First-principles data

Formula	Space group	Case	Theory	Result	experiment
Hf2InB2	P-6m2	-	r²SCAN+rVV10	mass per unit volume 11.21 g cm⁻³; formation energy ΔEcp relative to the most competing phases -33 meV/atom; energy of cohesion 6.53 eV atom⁻¹; total DOS at the Fermi energy 0.23 per eV per atom	-
LiP3S2	P-3m1	-	LDA	TD-DFT optical penetration depth δp at λ = 30.4 nm 282.7 nm; TD-DFT optical penetration depth δp at λ = 58.4 nm 14.5 nm; reflectivity at 30.4 nm (TDDFT) 0.35 %; reflectivity at 58.4 nm (TDDFT) 18.3 %; ratio of the absorption depth at 30.4 nm to that at 58.4 nm 19.5	-
Tl2BaO4	Pnma	-	r²SCAN	DOS effective mass of electrons mde 0.21 m_0; smallest principal value of the conduction-band effective mass tensor 0.18 m_0; electron effective mass in the heaviest direction 0.27 m_0; energy separation to the next conduction band at the CBM 1.67 eV; hole density-of-states effective mass 12.89 m_0; mh* along the lightest direction 3.34 m_0	-
Mg3Ti2B10	P6/mmm	-	GGA-PBEsol	line resistivity at 8 nm linewidth and 300 K (square cross-section) 16.3 μΩ·cm	-
double perovskite Ba2MgMoO6	-	-	r²SCAN	electron band mass 1.19 m_0	-
Ti4Mo3Zn	P4mm	-	PBEsol with the coupling to phonons	electronic specific heat coefficient γ 36.67 mJ/(mol K²)	-
CaFeZnAs2	P21/c	-	r²SCAN	formation energy per atom -0.7 eV atom⁻¹	-
GeO2	P-31m	-	HSE	computed minimum direct energy gap 5.69 eV	GeO2 (rutile, P42/mnm): band gap = 4.68 eV
MgIr2Al	Fm-3m	element: Ir	PBEsol, harmonic	lowest zone-centre optic phonon wavenumber calculated with PBEsol (negative when imaginary) 150 1/cm; PBEsol maximum zone-center phonon frequency without the nonanalytic term 367 1/cm; lowest cell-doubling zone-boundary phonon frequency from PBEsol (imaginary frequencies given as negative) 97 1/cm; PBEsol frequency of the most unstable phonon mode (negative, or 0 if no mode is unstable) 0 1/cm; maximum phonon frequency (PBEsol) 397 1/cm; average phonon wavenumber in GGA-PBEsol 225 1/cm	-
Ba2TiGeO6	Fm-3m	-	r²SCAN	mass per unit volume 6.61 g cm⁻³; formation energy ΔEcp relative to the most competing phases 71 meV/atom; energy of cohesion 5.85 eV atom⁻¹	-
Mg2RhP	P63/mmc	element: Rh	r²SCAN, with a core hole	mean Rh 3d5/2 core-level binding energy from core-hole calculations 307.14 eV; range of Rh 3d5/2 core-level binding energies across sites 0.00 eV	-
Sr5Ge3	I4/mcm	-	r²SCAN, from the Fermi surface	mean plasma frequency 1.13 eV	-